{"compound": "4H-SiC", "space_group": "P63mc", "system": "Ti on Si's site next to interstitial H, 4H polytype, charge -1, on the Si site with 4 C at 1.88 to 1.89 Å, atom: Ti with 1 H at 1.74 Å and 4 C at 2.02 to 2.09 Å, part of the defect", "method": "HSE06 ΔSCF on r2SCAN geometries", "remark": "such values missed their lab check, which had only other elements", "Ti 2p BE shift referenced to the titanium-on-silicon defect with charge 0 [eV]": -0.55}